Calculated properties

DFT (r2SCAN) predicts that interstitial O near the a-Al₂O₃/a-InGaZn₄O₇ interface (0.3 Å into the amorphous Al2O3 from interface 2, bonded to 1 Al + 1 O at charge 0, bonded to 2 Al + 1 Ga at charge -2) (remark: one site in one model; shallow levels aren't counted) has a stable charge state q at EF = EV (amorphous InGaZn₄O₇) of 0.00 e and a q at EF = E_CBM of amorphous InGaZn₄O₇ of -2 e.
HSE06-D3(BJ)//r2SCAN+rVV10 gives the reaction O-[C3H9Si]* + MoCp2H2 → O-MoH(C5H5)2* + [C3H9Si]H (MoCp2H2 = bis(cyclopentadienyl)dihydridomolybdenum) at a full inhibitor layer of (dimethylamino)trimethylsilane (bound by SiMe3(NMe2) + H* → SiC3H9* + C2H7N; 2.7 per nm²) on amorphous Al2O3 with 7.2 OH per nm² (1.11 nm² cell) (remark: not checked against measurements; one patch of a glass that a learned potential made; the slab has a lower form) a reaction energy to the adsorbed products, relative to the separated reactants of 1.14 eV and an energy of the separated products relative to the separated reactants of 1.58 eV.
DFT (r2SCAN) gives interstitial silicon diffusion in vanadium aluminum carbide V₂AlC (space group P6₃/mmc, hexagonal) a magnetic moment of Si in the lowest-energy state of 0.0 Bohr magnetons, a relaxation volume in the lowest-energy state of 12.9 Å^3, a minimum Si-Al distance in the ground state of 2.24 Å and a minimum Si-V distance in the ground state of 2.64 Å.
r2SCAN-D4//ωB97X-D3(BJ) predicts that the gas-phase oxidative addition RhCp + SiH2Cl2 → Rh(SiH2Cl)CpCl (remark: the same calculation in ωB97M-V missed its lab check on activation energies) has a ΔHTS (298 K, singlet, step 2 of 2, vs. separated reactants) of -156.5 kJ mol⁻¹.
r2SCAN+rVV10 predicts that TaF₅ on α-quartz SiO₂(0001) with 9.7 geminal silanols per nm² (undissociated, 0.70 molecules/nm²) has a Bader net charge on the adsorbed molecule or its fragments of -0.09 e and a ΔE_vac on adsorption of 0.35 eV.
r2SCAN on r2SCAN+rVV10 geometries gives a surface Si atom (bonded to 3 N, and to N of the adsorbate; 1.4 Å below the adsorbate-free surface's top heavy atom) beside intact adsorbed Sn(NMe2)4 on a-Si₃N₄ with 4.3 NH₂/nm² and 4.3 NH/nm² (surface coverage 0.86 nm⁻²) (remark: one small patch, and a learned potential made the glass; the surface is metastable, as it has a lower form; partly dissociated, with a bond stretched by over 18%; a bond of the surface opens) a Bader atomic charge q(Si) in the electronic ground state of 3.05 e and a Bader charge on Si in the core-hole state, including the charge of the hole of 2.94 e.
r2SCAN+rVV10 gives perovskite SrTiO3 (stress-free, space group Cc, pseudocubic axes a ≤ b ≤ c) (remark: not checked against measurements; its symmetry isn't settled) an average cation–anion–cation bond angle between linked octahedra of 173.2 ° and a greatest deviation of any interaxial angle from 90° of 0.1 °.
r2SCAN+rVV10 predicts that Al₀.₇₅Sc₀.₂₅N in the flat-layer P6_3/mmc-type hexagonal structure (planarity imposed), cation sites 18.8% occupied by Ge and 6.25% vacant for charge neutrality (zero stress, one Al₂₄Sc₁₂Ge₉N₄₈ special quasirandom structure (SQS)) has a cell volume normalised by the number of cation sites of 21.65 Å^3 and a c/a axial ratio of 1.271.